DFT results

crystal & symmetry & method & remark & result & experiment \\
\hline
tetragonal Ce$_2$Ni$_2$Rh$_4$B & #139 & DFT-r2SCAN & - & density 10.28 g cm⁻³; energy relative to the most stable decomposition products -32 meV per atom; atomisation energy per atom 5.73 eV/atom; N(E$_F$) 0.38 per eV per atom & - \\
GdAg3 & Pmmn & DFT-r2SCAN & - & incompressibility 82 GPa & - \\
(112)-oriented orthorhombic Tb$_2$Ir$_2$Cu surface & #71 & DFT-r2SCAN & - & surface energy 1.42 J/m^2 & - \\
(112)-oriented tetragonal ZrAl$_2$Si surface & #119 & RPBE & on (112), with the saddle 0.01 eV below the gas & DFT-RPBE H$_2$ dissociation barrier starting from the gas-phase molecule 0.00 eV & - \\
Sr2SnSe4 & Ama2 & an optimally tuned hybrid with spin-orbit coupling & - & calculated band-gap energy 3.38 eV & - \\
scheelite zirconium germanate & - & DFT-HSE06 & - & bulk modulus K at the HSE06 level 231 GPa; G$_{HSE06}$ 99 GPa; elastic modulus E at the HSE06 level 260 GPa & bulk modulus 238 GPa \\
monoclinic Sc$_5$AsTe$_5$ & #12 & DFT-r2SCAN & - & density 5.36 g cm⁻³; energy relative to the most stable decomposition products 47 meV per atom; atomisation energy per atom 4.56 eV/atom; N(E$_F$) 0.44 per eV per atom & - \\
hexagonal HoRh$_3$B$_2$ & #191 & DFT-r2SCAN & - & density 10.56 g cm⁻³; energy relative to the most stable decomposition products -4 meV per atom; N(E$_F$) 0.35 per eV per atom & - \\